Computed values

Hf1 Ni1 Si2 (100) surface (Pmn2₁), film thickness 7.7 Å by PBE (remark: doubtful: it includes the strain energy of another functional's geometry) -> surface energy 1.30 J/m2
Ru2PSb (Pmn21), (010) surface, 12.9 Å film by PBE -> ⟨dNN⟩ 2.422 Å, z_max − z_min of the slab's atomic positions 12.23 Å, minimum distance between any two atoms 2.306 Å